DFT results

At the r2SCAN level, orthorhombic V$_3$MoO$_8$ in Cmmm shows a crystal density of 5.13 g/cm^3 and a cohesive energy per atom of 6.03 eV atom⁻¹. In the lab, K2LiAlH6 (R-3m) shows a density of 1.571 g/cm³. At the r2SCAN level, rhombohedral K$_2$LiAlH$_6$ in R$\bar{3}$m shows a crystal density of 1.62 g/cm^3 and a cohesive energy per atom of 2.46 eV atom⁻¹. At the r2SCAN level, Be5NiN3 in P-6m2 shows a crystal density of 3.61 g/cm^3, a formation energy ΔE$_{cp}$ relative to the most competing phases of 247 meV atom⁻¹, a cohesive energy per atom of 5.04 eV atom⁻¹ and a DOS at the Fermi level of 0.09 per eV per atom. At the r2SCAN level, tetragonal Cs$_5$CoCl$_6$F$_2$ in P4/mmm shows a crystal density of 3.96 g/cm^3, a formation energy ΔE$_{cp}$ relative to the most competing phases of 63 meV atom⁻¹ and a cohesive energy per atom of 3.34 eV atom⁻¹. According to r2SCAN+rVV10, rhombohedral ZnPdCl$_6$ in R3 has a crystal density of 3.53 g/cm^3, a formation energy ΔE$_{cp}$ relative to the most competing phases of -37 meV atom⁻¹ and a cohesive energy per atom of 2.68 eV atom⁻¹. At the r2SCAN level, SrBeGe2S6 in P1 shows a crystal density of 3.30 g/cm^3, a formation energy ΔE$_{cp}$ relative to the most competing phases of 35 meV atom⁻¹ and a cohesive energy per atom of 4.07 eV atom⁻¹. At the r2SCAN+U level, orthorhombic MnVO$_3$ in Pna2$_1$ shows a crystal density of 5.11 g/cm^3. According to r2SCAN, hexagonal BaCr$_3$S$_3$ in P6$_3$/m has a crystal density of 4.51 g/cm^3, a cohesive energy per atom of 4.18 eV atom⁻¹ and a DOS at the Fermi level of 0.38 per eV per atom. At the r2SCAN level, cubic HfFe$_4$Sn in F$\bar{4}$3m shows a crystal density of 9.80 g/cm^3, a formation energy ΔE$_{cp}$ relative to the most competing phases of 14 meV atom⁻¹, a cohesive energy per atom of 4.83 eV atom⁻¹ and a DOS at the Fermi level of 1.14 per eV per atom. According to PBE+U, tetragonal FeSbO$_3$ in P4mm has a crystal density of 5.60 g/cm^3. At the r2SCAN+rVV10 level, tetragonal TlMgPS$_4$ in I$\bar{4}$ shows a crystal density of 3.78 g/cm^3, a formation energy ΔE$_{cp}$ relative to the most competing phases of 66 meV atom⁻¹ and a cohesive energy per atom of 3.59 eV atom⁻¹. According to r2SCAN+rVV10, triclinic CuRe$_2$O$_8$ in P$\bar{1}$ has a crystal density of 5.65 g/cm^3, a formation energy ΔE$_{cp}$ relative to the most competing phases of -49 meV atom⁻¹ and a cohesive energy per atom of 5.44 eV atom⁻¹. According to r2SCAN, cubic NiSeS in P2$_1$3 has a crystal density of 5.59 g/cm^3, a formation energy ΔE$_{cp}$ relative to the most competing phases of 18 meV atom⁻¹ and a cohesive energy per atom of 3.74 eV atom⁻¹. According to r2SCAN, BaLaRu2O6 in Cmmm has a crystal density of 7.51 g/cm^3, a formation energy ΔE$_{cp}$ relative to the most competing phases of 59 meV atom⁻¹, a cohesive energy per atom of 5.74 eV atom⁻¹ and a DOS at the Fermi level of 0.29 per eV per atom. According to r2SCAN+U+rVV10, orthorhombic Be$_3$Mn$_2$O$_5$ in Cmc2$_1$ has a crystal density of 4.10 g/cm^3 and a formation energy ΔE$_{cp}$ relative to the most competing phases of 80 meV atom⁻¹. According to r2SCAN+rVV10, monoclinic CaSnP$_2$Se$_6$ in P2$_1$ has a crystal density of 4.59 g/cm^3, a formation energy ΔE$_{cp}$ relative to the most competing phases of 10 meV atom⁻¹ and a cohesive energy per atom of 3.57 eV atom⁻¹.